According to r2SCAN+rVV10, Y8CTe3Se3 (R-3m) has a DOS at the Fermi level of 0.51 per eV per atom.

At the r²SCAN level, Zr10Ir3Pt3 (P-62m) shows a DOS at the Fermi level of 0.94 per eV per atom.